Calculated properties

compound, space group, case, theory, remark, m_e* [m₀]
α-NiMoO4, C2/m, +2.4% biaxial strain in the (001) plane, HISS, -, 3.55
C12H6N2O2S2, P2_1/c, under an applied pressure of 4 GPa, r²SCAN+D3(BJ), doubtful, 1.67
Cu3AgCd2Si2Se8, C2, -, PBEsol, doubtful: the gap is so narrow that the bands may be inverted, 0.05
C5H7N11O6, P-1, at 2 GPa, TM, doubtful, 5.28